Computed values

| Crystal | Functional | Remark | Result |
|---|---|---|---|
| InAs(111)A (F-43m) on a MoSe2(0001) (P6_3/mmc) substrate | r2SCAN+rVV10 | - | work of separation 0.353 J/m²; smallest cross-interface atomic separation 3.32 Å; interface dipole Δ -0.0825 eV |
| Fm-3m HfB12(100) on I4/mmm TiGa3(112) | r2SCAN+rVV10 | - | work of separation 3.33 J/m²; smallest cross-interface atomic separation 2.16 Å; work function difference (HfB12 minus TiGa3) 0.612 eV |
| P63/mcm Zr5Ge3(0001) on R-3c Al2O3(0001) | r2SCAN+rVV10 | this method failed a lab check: work of separation | work of separation 2.71 J/m² |
| NdSb(100) (Fm-3m) on an InP(110) (F-43m) substrate | r2SCAN+rVV10 | this method failed a lab check: work of separation | work of separation 0.632 J/m² |
| La(100) (Fm-3m) on a HoTe(100) (Fm-3m) substrate | r2SCAN+rVV10 | - | work of separation 1.11 J/m²; smallest cross-interface atomic separation 3.30 Å; work function difference (La minus HoTe) -0.636 eV |
| Nb5Si3(110) (I4/mcm) on a TaSi2(10-11) (P6_422) substrate | r2SCAN+rVV10 | - | work of separation 4.22 J/m²; smallest cross-interface atomic separation 2.42 Å; work function difference (Nb5Si3 minus TaSi2) -0.960 eV |
| TaSi2(10-10) (P6_422) on a Nb4O5(100) (P4_2/nmc) substrate | r2SCAN+rVV10 | - | work of separation 4.39 J/m²; smallest cross-interface atomic separation 1.99 Å; work function difference (TaSi2 minus Nb4O5) -0.374 eV |
| Al(110) (Fm-3m) on a RuAl(110) (Pm-3m) substrate, coincidence cell 4 | r2SCAN+rVV10 | - | work of separation 3.55 J/m²; smallest cross-interface atomic separation 2.37 Å; work function difference (Al minus RuAl) -0.632 eV |
| Ag(111) (Fm-3m) on a LiO(11-20) (P6_3/mmc) substrate, coincidence cell 3 | r2SCAN+rVV10 | this method failed a lab check: work of separation | work of separation 0.716 J/m² |
| I4/mmm NbGa3(101) on Pm-3m Ca3SnO(100) | r2SCAN+rVV10 | this method failed a lab check: work of separation | work of separation 1.62 J/m² |
| Ag(100) (Fm-3m) on a TaC(100) (Fm-3m) substrate | r2SCAN+rVV10 | - | work of separation 1.61 J/m²; smallest cross-interface atomic separation 2.43 Å; work function difference (Ag minus TaC) 0.611 eV |
| BaTiO3(010) (Amm2) on a PbI2(0001) (P6_3mc) [4H polytype] substrate | r2SCAN+rVV10 | - | work of separation 0.270 J/m²; smallest cross-interface atomic separation 3.33 Å; interface dipole Δ 0.182 eV |
| Pt(110) (Fm-3m) on a W(110) (Im-3m) substrate, coincidence cell 3 | r2SCAN+rVV10 | - | work of separation 5.39 J/m²; smallest cross-interface atomic separation 2.47 Å; work function difference (Pt minus W) 0.534 eV |
| Rb2Se(111) (Fm-3m) on a HfO2(011) (Pbca) substrate | r2SCAN+rVV10 | - | work of separation 1.13 J/m²; smallest cross-interface atomic separation 2.57 Å; interface dipole Δ -2.17 eV |
| Fm-3m Cu(100) on P4/nmm LaSF(001) | r2SCAN+rVV10 | this method failed a lab check: work of separation | work of separation 1.37 J/m² |
| YGe3(010) (Cmcm) on a RbHoSe2(10-14) (R-3m) substrate, coincidence cell 2 | r2SCAN+rVV10 | this method failed a lab check: work of separation | work of separation 0.769 J/m² |
| CaCd2As2(0001) (P-3m1) on an AgI(111)B (F-43m) substrate | r2SCAN+rVV10 | - | work of separation 0.540 J/m²; smallest cross-interface atomic separation 2.52 Å; interface dipole Δ -0.415 eV |
| Li(100) (Im-3m) on an YSi2(001) (I4_1/amd) substrate | r2SCAN+rVV10 | - | work of separation 1.92 J/m²; smallest cross-interface atomic separation 2.46 Å; work function difference (Li minus YSi2) -1.46 eV |
| Pm-3n Cr3Si(100) on Fm-3m Cu(100), fit 4 | r2SCAN+rVV10 | - | work of separation 3.84 J/m²; smallest cross-interface atomic separation 2.26 Å; work function difference (Cr3Si minus Cu) -0.454 eV |
| InGaO3(11-20) (P6_3/mmc) on a CaSe(100) (Fm-3m) substrate | r2SCAN+rVV10 | - | work of separation 1.72 J/m²; smallest cross-interface atomic separation 2.31 Å; interface dipole Δ 0.320 eV |
| Pnma YScO3(110) on Pbcn BiVO4(010) | r2SCAN+rVV10 | - | work of separation 1.43 J/m²; smallest cross-interface atomic separation 1.80 Å; interface dipole Δ -0.464 eV |
| CsHgF3(100) (Pm-3m) on a BaGeO3(001) (P2_12_12_1) substrate | r2SCAN+rVV10 | - | work of separation 1.14 J/m²; smallest cross-interface atomic separation 2.14 Å; interface dipole Δ 0.566 eV |
| Bi4Se3(0001) (R-3m) on a CaGeN2(110) (I-42d) substrate | r2SCAN+rVV10 | this method failed a lab check: work of separation | work of separation 0.467 J/m² |
| AuI(001) (P4_2/ncm) on a PbCl2(100) (Pnma) substrate | r2SCAN+rVV10 | - | work of separation 0.135 J/m²; smallest cross-interface atomic separation 3.55 Å; interface dipole Δ -0.0995 eV |